First-principles data

Ca6Cu2Ag (space group Immm); r²SCAN; E_form -0.09 eV/atom
PbCuScSe3 (space group Cmcm); r²SCAN; E_form -1.08 eV/atom
Cs3KCo2Cl8 (space group P-3m1); r²SCAN+U+rVV10; E_form -1.77 eV/atom
AgCrO3F (space group C2/m); r²SCAN; E_form -1.55 eV/atom
Ti8VSn2 (space group Immm); r²SCAN; E_form -0.18 eV/atom
Ca3Mg2Ni13 (space group R-3m); r²SCAN; E_form -0.11 eV/atom
Hf3V8In (space group R3m); r²SCAN; E_form -0.01 eV/atom
NbV7Mo4 (space group P-1); r²SCAN; E_form -0.06 eV/atom
Fe5Cr(PO4)6 (space group R3); r²SCAN+U; E_form -2.20 eV/atom
Ta4Nb3Mo (space group P4/mmm); r²SCAN; E_form -0.04 eV/atom
Y5InSn2 (space group I4/mcm); r²SCAN; E_form -0.70 eV/atom
Pd6PtAg (space group P4/mmm); r²SCAN; E_form -0.02 eV/atom
NbFeCoAl (space group F-43m); r²SCAN; E_form -0.33 eV/atom
Mg3Si2 (space group P43212); r²SCAN; E_form -0.01 eV/atom
BaMnF6 (space group Fm-3m); r²SCAN+U; E_form -3.20 eV/atom
Ac2SnBr8 (space group C2/m); r²SCAN+rVV10; E_form -1.91 eV/atom
FeNi3 (space group Pmmn); r²SCAN; E_form -0.09 eV/atom
Rb2WF6 (space group P-3m1); r²SCAN+U; E_form -2.97 eV/atom
SrPdZn2 (space group Cmcm); r²SCAN; E_form -0.48 eV/atom
SrCdIn2Cl6 (space group P4mm); r²SCAN+rVV10; E_form -1.62 eV/atom
C36H20F4N10O8 (space group P-1); r²SCAN+rVV10; E_form -0.06 eV/atom
Cr6BC3 (space group Amm2); r²SCAN; E_form -0.05 eV/atom
Ag8TeSe2 (space group Cm); r²SCAN; E_form -0.04 eV/atom
Zr3NiPt2ZnIn2 (space group Amm2); r²SCAN; E_form -0.80 eV/atom
Cs2K3PuO6 (space group C2/m); r²SCAN; E_form -2.06 eV/atom
Au4AlP10 (space group R3m); r²SCAN; E_form -0.18 eV/atom
UO2Cl2·H2O (space group P21/m); r²SCAN+rVV10; E_form -2.05 eV/atom [experiment: formation enthalpy -381.8 kcal/mol for UO2Cl2(H2O) (298 K)]
Tb5Pd2In4 (space group Pbam); r²SCAN; E_form -0.81 eV/atom
Sc2Pt2InAl3 (space group Cm); r²SCAN; E_form -0.97 eV/atom
C16H12N2S3 (space group P-1); r²SCAN+rVV10; E_form 0.02 eV/atom
SrCa7Mn7TiO21 (space group P1); r²SCAN+U; E_form -2.65 eV/atom
PdAgZn6 (space group P-6m2); r²SCAN; E_form -0.19 eV/atom